Simulation summary

hexagonal LiNbVO3 (space group P63mc) was studied in DFT-r2SCAN, where its mass density equals 5.63 g/cm^3, its decomposition energy (negative if stable) equals 117 meV/atom and its E_coh per atom equals 5.90 eV per atom.

Within DFT-r2SCAN, tetragonal Sc2Ni2Sb (space group P4/mbm) is found to have a mass density of 6.50 g/cm^3, a decomposition energy (negative if stable) of 149 meV/atom, an E_coh per atom of 4.61 eV per atom and a total density of states (TDOS) at E_F of 0.77 per eV per atom.